Calculations on the Pd_Ge defect in argutite (germanium dioxide) (charge -1, spin 1/2, about C2h symmetry, nucleus: Pd with 6 O at 1.97 to 2.08 Å, part of the defect and with the most spin) with PBEsol on HSE06 geometries (remark: transition-metal guests' couplings missed their lab check; the orbital term is left out, and may be large) yield a ¹⁰⁵Pd axial hyperfine constant b (with A∥ = a + 2b) of -38.4 MHz.